First-principles data

crystal & symmetry & case & functional & remark & result & experiment \\
\hline
monoclinic Ba$_2$BiSbO$_6$ & C2/m & - & MACE-MPA-0 (machine-learned potential) & - & enthalpy of formation -2.2 eV atom⁻¹ & - \\
tetragonal NiCu$_2$Al$_4$ & I4/mmm & - & MACE-MPA-0 (machine-learned potential) & - & volume 14 Å3/atom & - \\
cubic Dy$_4$Ni$_4$BiSb$_3$ & P$\bar{4}$3m & - & DFT-HSE06 & - & spin polarization around the Fermi energy -93.26 %; maximum site-projected spin moment 5.185 Bohr magnetons & - \\
VSn & P6/mmm & - & DFT-PBEsol & - & volume 19 Å3/atom & - \\
orthorhombic Hf$_6$ScInN$_2$ & Amm2 & - & PET-OMAD-S (machine-learned potential) & - & polycrystalline transverse sound velocity 2.316 km s⁻¹; Θ$_D$ (elastic) 294.8 K & - \\
thortveitite-type scandium pyrogermanate & - & biaxially strained by +3% in the (100) plane & AM05 & - & computed E$_{gap}$ 4.0 eV & - \\
rhombohedral SrNiAgGa & R3m & - & r2SCAN+rVV10 & - & computed E$_{gap}$ 0.0 eV & - \\
tetragonal Sn$_4$C$_5$ & I4/m & - & DFT-HSE06 & - & average DOS within approximately ±0.2 eV of the Fermi level 0.429 states/eV per atom & - \\
ordered In$_{0.25}$Ga$_{0.25}$Al$_{0.5}$N & P$\bar{4}$2m & at 10 GPa & DFT (LDA) & - & volume 11 Å3/atom & - \\
orthorhombic SnSi$_5$ & Imm2 & -3% uniaxial strain parallel to [001] & DFT-PBEsol & doubtful: the gap is so narrow that the bands may be crossed or inverted & computed smallest valence-to-conduction band gap at the same k-point 0.427 eV & - \\
cubic Nb$_6$PtGa & Pm$\bar{3}$ & - & OFR2 & - & average DOS within approximately ±0.2 eV of the Fermi level 1.468 states/eV per atom & - \\
cubic sodium hexafluorotantalate & Fm$\bar{3}$m & - & SCAN & - & volume 18 Å3/atom & - \\
tetragonal BaLaCuS$_4$ & I4mm & - & MACE-MPA-0 (machine-learned potential) & - & stiffness matrix element C44 26.24 GPa; Poisson's ratio (Voigt–Reuss–Hill average) 0.323; longitudinal wave velocity of the polycrystalline aggregate 4.437 km s⁻¹; polycrystalline transverse sound velocity 2.271 km s⁻¹; Θ$_D$ (elastic) 266.9 K & - \\
tetragonal Zr$_4$AgGa & I422 & -2.4% uniaxial strain parallel to [100] & DFT-PBEsol & - & volume 20 Å3/atom & - \\
rhombohedral Sc$_2$YAlO$_6$ & R$\bar{3}$ & - & PET-MAD-S 1.6+D3(BJ) (machine-learned potential) & - & lowest zone-centre optic mode frequency (negative when imaginary) 151.7 cm-1; κ$_l$,avg (300 K) 10.80 W/(m·K); κ$_{ph}$(300 K) perpendicular to the c axis 11.34 W/(m·K); c-axis phonon thermal conductivity κ$_{ph}$ at T = 300 K 9.729 W/(m·K); directionally averaged lattice thermal conductivity at 300 K without isotope scattering 10.81 W/(m·K) & - \\
ringwoodite (magnesium orthosilicate) & - & biaxially strained by -2.4% in the (001) plane & DFT-HSE06 & - & computed smallest valence-to-conduction band gap at the same k-point 7.277 eV & unstrained Mg2SiO4 (forsterite, Pnma): band gap = 7.8 eV \\
L12 Fe$_3$Pt & Pm$\bar{3}$m & biaxially strained by -1.2% in the (110) plane & MEAM (force field) & without LO-TO splitting & highest phonon wavenumber at q = 0 (without LO–TO splitting) 241 cm-1 & - \\
tetragonal RbIn$_2$ClBr$_2$ & I4/mmm & - & DFT-PBEsol & - & bulk modulus K 19 GPa & - \\
cubic IrCuAl$_2$ & Fm$\bar{3}$m & - & DFT-r2SCAN & - & volume 13 Å3/atom & - \\
cubic W$_3$Mo & Pm$\bar{3}$n & - & DFT (LDA) & doubtful & average DOS within approximately ±0.2 eV of the Fermi level 0.448 states/eV per atom & - \\
monoclinic Ba$_2$LuWO$_6$ & C2/m & - & r2SCAN+D3(BJ)-ATM & - & volume 14 Å3/atom & - \\
Sc2GeS & R-3m & - & DFT-PBEsol & - & bulk modulus K 90 GPa & - \\
tetragonal Ti$_8$Mo$_2$NiPt & I4/mmm & biaxially strained by +1.5% in the (100) plane & PET-OMAD-S (machine-learned potential) & - & energy difference ΔE with respect to the unstrained lattice 3.714 meV atom⁻¹; mean in-plane normal stress in the tension-positive convention 2.536 GPa & - \\
hexagonal AsSeBr & P6$_3$mc & - & PET-OMat-S+D3(BJ) (machine-learned potential) & - & bulk modulus K 23 GPa & - \\